When an In atom (with a share of the trapped electrons; neighbours O at 2.13, 2.16, 2.16 and 2.37 Å; nearest metal Zn at 2.58 Å; 4.56 Å from the defect) at interstitial H (charge -1; as a hydroxyl; nearest metals Ga at 2.5 Å, Ga at 2.5 Å, Zn at 2.6 Å, Zn at 3.0 Å and In at 3.3 Å) in non-crystalline InGaZnO$_{4}$ is calculated with HSE06 on r2SCAN geometries (remark: such values missed their lab check, which had only other elements; a learned potential made the glass; it may ionize in a larger cell; metals trap two of the electrons, and in HSE06 such forms are almost never as stable as charge +1; includes a lasting rearrangement of the glass), the quadrupole coupling C_Q of ¹¹⁵In is -264 MHz and the field-gradient asymmetry η is 0.80.
When an In atom (bonded to 6 O at 2.12 to 2.39 Å) in amorphous In-Ga-Zn oxide (In:Ga:Zn = 10:1:1) (defect-free, quenched sample 1) is calculated with r2SCAN with semicore states (remark: such values missed their lab check, which had only other elements; a learned potential made the glass), the quadrupole coupling C_Q of ¹¹⁵In is -201 MHz.
We ran DFT-r2SCAN on an In atom (bonded to 5 O and 1 H; to 6 O without the defect; 2.26 Å from the defect) at an O vacancy holding one H (charge +1; as H on metal; the missing O was bonded to 3 In and 1 Zn; nearest metals In at 2.1 Å, In at 2.3 Å, Zn at 2.3 Å, In at 2.4 Å and Zn at 3.2 Å) in amorphous InGaZnO_x (In/Ga/Zn molar ratio 4/2/3) (remark: such values missed their lab check, which had only other elements; a learned potential made the glass) and found that its quadrupole coupling C_Q of ¹¹⁵In is 292 MHz and its field-gradient asymmetry η is 0.84.
When an In atom (with a share of the trapped electrons; neighbours O at 2.13, 2.16, 2.23 and 2.34 Å; nearest metal Ga at 2.55 Å; 1.88 Å from the defect) at an O vacancy (charge 0; the missing O was bonded to 1 In, 1 Ga and 2 Zn; nearest metals Ga at 1.7 Å, In at 1.9 Å, Zn at 2.4 Å, Zn at 2.9 Å and Zn at 2.9 Å) in amorphous InGaZnO_x (In/Ga/Zn molar ratio 3/1/2) is calculated with LAK on r2SCAN geometries (remark: such values missed their lab check, which had only other elements; a learned potential made the glass; includes a lasting rearrangement of the glass; the sign means little, as η is near 1), the quadrupole coupling C_Q of ¹¹⁵In is 359 MHz and the field-gradient asymmetry η is 0.94.
We ran LAK on r2SCAN geometries on an In atom (bonded to 6 O; 3.84 Å from the defect) at an O vacancy holding two H (charge +2; as one H on metal and a hydroxyl; the missing O was bonded to 2 In and 2 Zn; nearest metals Zn at 1.9 Å, In at 2.2 Å, In at 2.2 Å, Zn at 2.6 Å and Zn at 3.5 Å) in amorphous In-Ga-Zn oxide (In:Ga:Zn = 2:1:1) (remark: such values missed their lab check, which had only other elements; a learned potential made the glass) and found that its quadrupole coupling C_Q of ¹¹⁵In is -107 MHz.
When an In atom (bonded to 6 O; 3.81 Å from the defect) at interstitial H (charge -1; as a hydroxyl; nearest metals Zn at 2.3 Å, Ga at 2.5 Å, In at 2.5 Å, Zn at 2.7 Å and Ga at 2.8 Å) in amorphous InGaZnO_x (In/Ga/Zn molar ratio 4/1/1) is calculated with HSE06 on r2SCAN geometries (remark: such values missed their lab check, which had only other elements; a learned potential made the glass; it may ionize in a larger cell; metals trap two of the electrons, and in HSE06 such forms are almost never as stable as charge +1), the quadrupole coupling C_Q of ¹¹⁵In is -185 MHz.
We ran DFT-r2SCAN on an In atom (with a share of the trapped electrons; neighbours O at 2.14, 2.23 and 2.45 Å; H at 1.97 Å; nearest metal In at 3.24 Å; 1.52 Å from the defect) at an O vacancy holding one H (charge -1; as H on metal; the missing O was bonded to 3 In; nearest metals In at 1.5 Å, In at 2.1 Å, In at 2.4 Å, Zn at 2.4 Å and In at 3.6 Å) in amorphous oxide of In and Zn in the atomic ratio 2:1 (remark: such values missed their lab check, which had only other elements; a learned potential made the glass; it may ionize in a larger cell; metals trap two of the electrons, and in HSE06 such forms are almost never as stable as charge +1; includes a lasting rearrangement of the glass) and found that its quadrupole coupling C_Q of ¹¹⁵In is 183 MHz and its field-gradient asymmetry η is 0.49.
We ran r2SCAN with semicore states on an In atom (bonded to 6 O at 2.09 to 2.32 Å) in amorphous In-Ga-Zn oxide (In:Ga:Zn = 2:1:2) (defect-free, quenched sample 2) (remark: such values missed their lab check, which had only other elements; a learned potential made the glass) and found that its quadrupole coupling C_Q of ¹¹⁵In is 188 MHz.
When an In atom (bonded to 5 O; 2.69 Å from the defect) at interstitial H (charge -1; as a hydroxyl; nearest metals In at 2.7 Å, In at 2.7 Å, In at 2.7 Å, Ga at 2.8 Å and In at 3.2 Å) in amorphous oxide of In and Ga in the atomic ratio 3:1 is calculated with HSE06 on r2SCAN geometries (remark: such values missed their lab check, which had only other elements; a learned potential made the glass; metals trap two of the electrons, and in HSE06 such forms are almost never as stable as charge +1; includes a lasting rearrangement of the glass), the quadrupole coupling C_Q of ¹¹⁵In is 235 MHz.
We ran DFT-r2SCAN on an In atom (with a share of the trapped electrons; neighbours O at 2.13, 2.17 and 2.25 Å; nearest metal Zn at 2.64 Å; 1.4 Å from the defect) at an O vacancy (charge 0; the missing O was bonded to 2 In and 2 Zn; nearest metals In at 1.4 Å, Zn at 2.2 Å, Zn at 2.6 Å, Zn at 2.6 Å and In at 2.7 Å) in amorphous InGaZnO_x (In/Ga/Zn molar ratio 5/1/6) (remark: such values missed their lab check, which had only other elements; a learned potential made the glass; the sign means little, as η is near 1) and found that its quadrupole coupling C_Q of ¹¹⁵In is 249 MHz and its field-gradient asymmetry η is 0.96.
When an In atom (bonded to 5 O at 2.05 to 2.30 Å) in amorphous In2O3 (defect-free, quenched sample 3) is calculated with HSE06 on r2SCAN geometries (remark: such values missed their lab check, which had only other elements; a learned potential made the glass), the quadrupole coupling C_Q of ¹¹⁵In is -268 MHz.
When an In atom (bonded to 6 O; to 5 O without the defect; 2.75 Å from the defect) at an O vacancy holding two H (charge +2; as one H on metal and a hydroxyl; the missing O was bonded to 2 In and 1 Ga; nearest metals Ga at 1.9 Å, In at 2.3 Å, In at 2.3 Å, Ga at 3.6 Å and In at 3.7 Å) in amorphous In-Ga oxide (In:Ga = 1:1) is calculated with DFT-r2SCAN (remark: such values missed their lab check, which had only other elements; a learned potential made the glass), the quadrupole coupling C_Q of ¹¹⁵In is 318 MHz and the field-gradient asymmetry η is 0.62.
We ran HSE06 on r2SCAN geometries on an In atom (bonded to 6 O at 2.13 to 2.55 Å) in amorphous In-Ga oxide (In:Ga = 2:1) (defect-free, quenched sample 1) (remark: such values missed their lab check, which had only other elements; a learned potential made the glass) and found that its quadrupole coupling C_Q of ¹¹⁵In is 192 MHz.